DFT results

1. BaRhAl₆ in P4/mmm, neutral vacant aluminum site (Va_Al) (next to 3 Al and 2 Rh), calculated in a cell of 32 atoms: r2SCAN meta-GGA mean outward relaxation of the nearest neighbours around the defect -0.054 Å, largest displacement of a host atom 0.181 Å
2. Sr₂LaMn₂O₇ in I4mm, neutral vacant oxygen site (Va_O) (site 4 of 5), calculated in a cell of 48 atoms: r2SCAN meta-GGA mean outward relaxation of the nearest neighbours around the defect 0.014 Å, largest displacement of a host atom 0.249 Å
3. CoAl₂F₉ in P-3m1, neutral vacant aluminum site (Va_Al), calculated in a cell of 36 atoms: r2SCAN meta-GGA mean outward relaxation of the nearest neighbours around the defect 0.092 Å, largest displacement of a host atom 0.130 Å
4. Nb₃Fe₇CoAl in P3m1, neutral vacant niobium site (Va_Nb) (next to 12 Fe and 4 Nb), calculated in a cell of 36 atoms: r2SCAN meta-GGA (remark: not the ground state) mean outward relaxation of the nearest neighbours around the defect -0.032 Å, largest displacement of a host atom 0.144 Å
5. Ru₄Rh₃ in P6₃/m, neutral vacant rhodium site (Va_Rh), calculated in a cell of 28 atoms: r2SCAN meta-GGA mean outward relaxation of the nearest neighbours around the defect -0.030 Å, largest displacement of a host atom 0.058 Å
6. BaMg4Pd in Pmma, neutral Mg-on-Pd antisite, 24-atom cell: r2SCAN meta-GGA mean outward relaxation of the nearest neighbours around the defect 0.149 Å, largest displacement of a host atom 0.207 Å
7. TaW4N5 in P-6m2, neutral Ta vacancy, 40-atom cell: r2SCAN meta-GGA mean outward relaxation of the nearest neighbours around the defect 0.060 Å, largest displacement of a host atom 0.103 Å
8. In₃Al₄P₄Sb₃ in R3m, neutral vacant aluminum site (Va_Al) (site 2 of 4), calculated in a cell of 42 atoms: GGA-PBEsol mean outward relaxation of the nearest neighbours around the defect -0.474 Å, largest displacement of a host atom 2.048 Å
9. CaMg₅Se₆ in C2/m, neutral calcium-on-magnesium antisite (Ca_Mg) (site 2 of 3), calculated in a cell of 36 atoms: r2SCAN meta-GGA mean outward relaxation of the nearest neighbours around the defect 0.098 Å, largest displacement of a host atom 0.106 Å
10. La2Cu3Si in P63/mmc, neutral Cu vacancy, 36-atom cell: r2SCAN meta-GGA mean outward relaxation of the nearest neighbours around the defect -0.008 Å, largest displacement of a host atom 0.258 Å
11. MgCu₆O₈ in Fm-3m, neutral vacant copper site (Va_Cu), calculated in a cell of 30 atoms: r2SCAN meta-GGA mean outward relaxation of the nearest neighbours around the defect 0.183 Å, largest displacement of a host atom 0.183 Å
12. IrAg₂Zn₅ in C2/m, neutral zinc-on-iridium antisite (Zn_Ir), calculated in a cell of 32 atoms: r2SCAN meta-GGA mean outward relaxation of the nearest neighbours around the defect 0.027 Å, largest displacement of a host atom 0.059 Å
13. Hf₂Zr₂NbS₁₀ in P3m1, neutral vacant hafnium site (Va_Hf) (site 1 of 2), calculated in a cell of 45 atoms: r2SCAN+D3(BJ) mean outward relaxation of the nearest neighbours around the defect -0.255 Å, largest displacement of a host atom 0.764 Å
14. Pb₄Cd₃S₇ in Cm, neutral cadmium-on-lead antisite (Cd_Pb) (site 3 of 4), calculated in a cell of 42 atoms: r2SCAN meta-GGA mean outward relaxation of the nearest neighbours around the defect -0.166 Å, largest displacement of a host atom 0.172 Å
15. Ti₂CrCo in P4/mmm, neutral vacant titanium site (Va_Ti), calculated in a cell of 32 atoms: r2SCAN meta-GGA mean outward relaxation of the nearest neighbours around the defect 0.024 Å, largest displacement of a host atom 0.169 Å
16. PdCr₂Te₄ in I4₁/amd, neutral tellurium-on-chromium antisite (Te_Cr), calculated in a cell of 28 atoms: r2SCAN meta-GGA mean outward relaxation of the nearest neighbours around the defect 0.231 Å, largest displacement of a host atom 0.264 Å